Computed values

Sr3Cr2Ge3O12 garnet by r2SCAN+rVV10 → shear modulus of elasticity 78 GPa, modulus of elasticity in tension 198 GPa
InAl3P4 (space group Pmn21) by r2SCAN → shear modulus of elasticity 46 GPa, modulus of elasticity in tension 116 GPa
manganese bismuth telluride (Mn2BiTe) (space group P-6m2, hexagonal) by r2SCAN → shear modulus of elasticity 19 GPa, modulus of elasticity in tension 51 GPa
Ti3TaO3N (space group P4mm, tetragonal) by r2SCAN → shear modulus of elasticity 87 GPa, modulus of elasticity in tension 232 GPa
La3CuO6 (space group P2/m) by r2SCAN+U+rVV10 → shear modulus of elasticity 57 GPa, modulus of elasticity in tension 149 GPa
WAlCN (space group P63mc, hexagonal) by r2SCAN → shear modulus of elasticity 240 GPa, modulus of elasticity in tension 577 GPa
cesium actinium thorium telluride (CsAcTh2Te4) (space group R-3m, rhombohedral) by r2SCAN → shear modulus of elasticity 15 GPa, modulus of elasticity in tension 40 GPa
tantalum telluride (TaTe2) (space group Pnma, orthorhombic) by r2SCAN+D4 → shear modulus of elasticity 23 GPa, modulus of elasticity in tension 57 GPa
calcium copper oxide (CaCu3O4) (space group Pm-3n, cubic) by r2SCAN → shear modulus of elasticity 71 GPa, modulus of elasticity in tension 186 GPa
manganese platinum boride (Mn4Pt12B) (space group Im-3m, cubic) by r2SCAN → shear modulus of elasticity 67 GPa, modulus of elasticity in tension 181 GPa
niobium palladium silicide (NbPdSi) (space group Pnma, orthorhombic) by r2SCAN+rVV10 → shear modulus of elasticity 93 GPa, modulus of elasticity in tension 243 GPa
zirconium carbide (ZrC53) (space group F-43m, cubic) by r2SCAN → shear modulus of elasticity 352 GPa, modulus of elasticity in tension 822 GPa
Pd8BiS (space group I4/mmm) by r2SCAN+rVV10 → shear modulus of elasticity 32 GPa, modulus of elasticity in tension 85 GPa
scandium zirconium nitride (ScZrN2) (space group P4/nmm, tetragonal) by r2SCAN → shear modulus of elasticity 176 GPa, modulus of elasticity in tension 424 GPa
Mg5Ag4Ga2 intermetallic (space group Pbam, orthorhombic) by r2SCAN → shear modulus of elasticity 29 GPa, modulus of elasticity in tension 77 GPa
cesium copper vanadium oxide (Cs2CuV2O8) (space group P21, monoclinic) by r2SCAN+U → shear modulus of elasticity 9 GPa, modulus of elasticity in tension 24 GPa